Calculated properties

unsupported (100) nanosheet comprising 6 cationic layers of m-HfO₂ (P21/c), 1 O replaced by 2 Cl apiece on each surface per 27 Å² cell
functional: PBEsol on r2SCAN+rVV10 geometries
remark: not checked against measurements
surface energy per unit area (mean of both faces, relative to the crystal and free HCl and H2O at 0 K): 1.08 J m-2
relative energy (references: monoclinic P21/c bulk, free HCl and free H₂O, 0 K): 305.1 meV per cation
E_sub per substitution of 2 Cl for one O on the pristine slab, using HCl and producing H₂O (negative when energetically favoured): -1.251 eV
magnitude of the vacuum potential step across the slab: 0.00 eV

unsupported (110) nanosheet comprising 8 cationic layers of m-ZrO₂ (P21/c), 2 O replaced by 2 F apiece on each surface per 39 Å² cell
functional: one-shot HSE06 on r2SCAN+rVV10 orbitals and geometries
remark: not checked against measurements
surface energy per unit area (mean of both faces, relative to the crystal and free HF and H2O at 0 K): -0.41 J m-2
relative energy (references: monoclinic P21/c bulk, free HF and free H₂O, 0 K): -122.5 meV per cation
E_sub per substitution of 2 F for one O on the pristine slab, using HF and producing H₂O (negative when energetically favoured): -2.141 eV
Δ(E_vac − E_VBM) relative to the bare film (bulk VBM, mean of the two faces): 3.58 eV